Calculated properties

Task: estimate the rev-vdW-DF2 result for AlHCl adsorbed on Al-terminated NiAl(100).
Answer: q_Bader(ads) -0.70 e, work function change upon adsorption at one adsorbate per 1.0 nm² 0.80 eV and wavenumber of the stiffest harmonic adsorbate mode 1476 cm⁻¹

Task: estimate the rev-vdW-DF2 result for adsorbed AlH(CH₃)₂ on Al₃Sc(111) (mixed Al/Sc termination, 10.3 Sc/nm² preadsorbed) (1.16 nm² surface supercell) (remark: the program warned about an electronic state; it may split as it lands).
Answer: q_Bader(ads) -1.44 e, work-function difference between the surface with and without the adsorbate -0.42 eV and wavenumber of the stiffest harmonic adsorbate mode 2989 cm⁻¹

Q: What does rev-vdW-DF2 give for SiCl₂CH₃ on (131)-oriented C54 TiSi₂ with a mixed Si/Ti terminating layer (crystal axes chosen so that a < b < c) (remark: some starts fell apart, so it may be short-lived)?
A: The q_Bader(ads) is -0.73 e, the work function change upon adsorption at one adsorbate per 1.11 nm² is 0.02 eV and the wavenumber of the stiffest harmonic adsorbate mode is 3039 cm⁻¹.

Task: estimate the rev-vdW-DF2 result for CH₂OH on the (321) surface of molybdenum precovered with 6.3 bromine atoms per nm² (1.11 nm² surface supercell) (remark: the layer rearranges into a higher form than its reference, and a lower one may exist).
Answer: q_Bader(ads) -0.38 e, work-function difference between the surface with and without the adsorbate -0.08 eV and wavenumber of the stiffest harmonic adsorbate mode 3386 cm⁻¹